Computed values

According to PET-OMat-S (machine-learned potential), MnS (I4̄m2) (biaxially strained by +2% in the (001) plane, cell otherwise fixed) (remark: doubtful) has an elastic strain energy of 6.978 meV per atom and an average in-plane stress (tensile positive) of 2.401 GPa. According to PET-MAD-S 1.6 (machine-learned potential), Hg2STe (P3m1) (+2% biaxial strain in the (0001) plane) has an elastic strain energy of 5.223 meV per atom and an average in-plane stress (tensile positive) of 1.330 GPa. According to Stillinger-Weber (force field), zinc-blende CdS (F-43m) (+1.5% uniaxial strain along [111]) has an elastic strain energy of 1.922 meV per atom and a uniaxial stress σ (positive in tension) of 1.651 GPa. At the revPBE level, SnPbS₂ (P4/mmm) (shear strain of +3% between the [110] and [001] directions) shows an elastic strain energy of 1.505 meV per atom and a shear stress component of 0.598 GPa. According to Stillinger-Weber (force field), Zn3S2Se (I-4m2) (-1.5% biaxial strain in the (001) plane, other dimensions held) has an elastic strain energy of 5.500 meV per atom and an average in-plane stress (tensile positive) of -2.964 GPa. At the PET-OMat-S (machine-learned potential) level, BaYAgCuO5 (P4mm) (-1% biaxial strain in the (001) plane) shows an elastic strain energy of 2.080 meV per atom and an average in-plane stress (tensile positive) of -2.350 GPa. According to PBEsol, Sn₃GeSi₂N₈ (Pm) (biaxially strained by +1.5% in the (010) plane) has an elastic strain energy of 5.781 meV per atom and an average in-plane stress (tensile positive) of 4.690 GPa. At the GFN1-xTB (tight binding) level, ordered Sn₀.₁₂₅Ge₀.₈₇₅ (Pmm2) (biaxially strained by +1.6% in the (001) plane, cell otherwise fixed) shows an elastic strain energy of 5.882 meV per atom and an average in-plane stress (tensile positive) of 2.256 GPa. According to PET-MAD-S 1.6 (machine-learned potential), Al3S4 (Fd-3m) (+2.25% shear strain between [001] and [110]) has an elastic strain energy of 1.319 meV per atom and a shear stress component of 1.023 GPa. According to PET-OMat-S+D3(BJ) (machine-learned potential), ordered Hf₀.₅Zr₀.₅O₂ (P2₁/m) (biaxially strained by +1.6% in the (001) plane, cell otherwise fixed) has an elastic strain energy of 6.637 meV per atom and an average in-plane stress (tensile positive) of 5.692 GPa. At the LAK level, W4MoN5 (P-6m2) (-1% biaxial strain in the (0001) plane) (remark: doubtful) shows an elastic strain energy of 4.852 meV per atom. At the EAM (force field) level, Ti₂CuAl (P4/mmm) (shear strain of +5.4% between the [001] and [110] directions) shows an elastic strain energy of 6.681 meV per atom and a shear stress component of 2.480 GPa. According to PET-OMat-S (machine-learned potential), CrTiCN (Pmmm) (biaxially strained by -1.2% in the (001) plane) has an elastic strain energy of 4.282 meV per atom and an average in-plane stress (tensile positive) of -6.218 GPa. At the rev-vdW-DF2 level, GeSi₄C₄Sn (P3m1) (biaxially strained by +0.75% in the (0001) plane) shows an elastic strain energy of 1.946 meV per atom and an average in-plane stress (tensile positive) of 3.049 GPa. At the PET-OMAD-S (machine-learned potential) level, rock-salt AlAs (Fm3̄m) (biaxially strained by +1.5% in the (001) plane) shows an elastic strain energy of 4.992 meV per atom and an average in-plane stress (tensile positive) of 2.729 GPa. At the PBEsol level, B₄P₂AsSb (Pmm2) (-1% axial strain in the [001] direction) shows an elastic strain energy of 1.068 meV per atom and a uniaxial stress σ (positive in tension) of -2.470 GPa.